gas-phase reaction Zr(MeCp)2Me(OMe) + HF → Zr(MeCp)MeF(OMe) + MeCpH by transition-state theory on r2SCAN-D4//PBE0-D3(BJ) (remark: not checked against measurements; the barrier from the reactants' complex may be much higher) -> log10 of the rate per molecule in s⁻¹ at a co-reactant partial pressure of 100 Pa and 200 °C -0.6, log10 of the rate per molecule in s⁻¹ at a co-reactant partial pressure of 100 Pa and 300 °C 0.0, log10 of the rate per molecule in s⁻¹ at a co-reactant partial pressure of 100 Pa and 400 °C 0.3
gas-phase dissociation FeCp(CO)2⁺ → Fe(CO)2⁺ + Cp by ωB97M-V//ωB97X-D3(BJ) (remark: not checked against measurements) -> dissociation energy at 0 K 3.29 eV
amorphous In2O3, In atom (bonded to 5 O; 3.89 Å from the defect) at interstitial H (charge +1; as a hydroxyl; nearest metals In at 2.7 Å, In at 2.7 Å, In at 2.7 Å, In at 2.8 Å and In at 2.9 Å) by r2SCAN (remark: not checked against measurements; a learned potential made the glass; without the cell's charged background, about 0.2 eV higher per unit of positive charge; with the core hole its sign may differ) -> initial-state chemical shift of the In 1s binding energy from its mean in the defect-free film 0.12 eV, initial-state contribution to the In 1s binding energy shift, referenced to the same atom with no defect present 0.07 eV
dissociative attachment process e + NOI → I⁻ + NO in the gas phase by B2GP-PLYP-D3(BJ)//ωB97X-D3(BJ) (remark: not checked against measurements) -> thermochemical reaction threshold ΔE(0 K) -2.36 eV
the aqueous cleavage of the Si-N bond of Si(NH2)2(OH)-NHSiH3 (a cluster model of silicon nitride) by NH3, 3 further explicit waters, etchant at 1 mol/L, associative path by PBE0-D3(BJ)/SMD//B3LYP-D4 (remark: this method missed its lab check) -> relative Gibbs energy of TS4 (Si-N bond breaking, 25 °C, separated reactants set to zero) 77.9 kJ/mol, Gibbs free energy of the product complex relative to the separated reactants at 25 °C 12.7 kJ/mol
gas-phase negative ion formation via e⁻ + SiHFClI → SiHClI⁻ + F by PBE0-D3(BJ)//ωB97X-D3(BJ) (remark: not checked against measurements) -> thermochemical reaction threshold ΔE(0 K) 3.73 eV
clean Mo(110) surface, In atom (in C2H6In; bonded to 2 C, and to 4 Mo of the surface) of the adsorbed product of the step InMe3 → InMe2* + Me*, at a coverage of 0.89/nm² by r2SCAN on r2SCAN+rVV10 geometries (remark: the product may have lower forms) -> Bader effective charge of indium in the ground state 0.53 e, Bader charge on core-ionised In, counting the hole's positive charge 0.49 e, ΔN<sub>Bader</sub> of the adsorbate (core-hole state minus ground state, overestimates charge transfer) 1.02
gaseous CH3CF3, name: 1,1,1-trifluoroethane by CCSD(T)//ωB97X-D3(BJ) -> vertical ionization energy 14.02 eV, adiabatic ionization potential 12.44 eV
α-cristobalite SiO<sub>2</sub>(101) surface with a single-silanol density of 4.9 nm⁻², reaction O-H* + SiMe3(OMe) + H2O → O-SiMe3* + MeOH + H2O (first ligand exchange), surface cell area 1.63 nm² by RPBE//r2SCAN+rVV10 (remark: r2SCAN+rVV10 missed its lab check on barriers) -> E<sub>a</sub> from the adsorbed state 1.71 eV, apparent activation energy (TS relative to the separated reactants) 1.35 eV, ΔE‡_rev (adsorbed products) 1.68 eV
B(CO) + H⁺ + 2e⁻ channel in the electron ionization of gas-phase BH(CO) by ωB97M-V//ωB97X-D3(BJ) (remark: not checked against measurements) -> thermochemical reaction threshold ΔE(0 K) 17.98 eV
α-AlF3(01-12) with one added AlF3 unit, reaction Al(acac)* + F* + Sn(acac)2(g) → Al(acac)2* + SnF(acac)(g) at the added Al atom (originally bonded to 5 F), 1.92 nm² cell by r2SCAN+rVV10 (remark: not checked against measurements; a state may be metastable) -> energy of reaction for ligand uptake -0.80 eV
amorphous Hf2Si2O5N2, reaction Hf-O + HF → Hf-F + H-O of one molecule with one Hf-O bond, at one 1.96 Å bond picked for a low product, with the attacked Hf bonded to 6 O, and the leaving O to 2 Hf at an angle of 147° to the bond, in the product by r2SCAN+rVV10 (remark: a learned potential made the glass; other bonds change too; the molecule splits at another bond first; the attacked bond doesn't fully break) -> Hf···O separation of the attacked centre and the leaving atom 2.29 angstrom, distance from the molecule-derived F to the attacked Hf site 2.14 angstrom, d(F_molecule–H_transferred) 3.86 angstrom, distance of the transferred hydrogen atom from the leaving oxygen atom 1.01 angstrom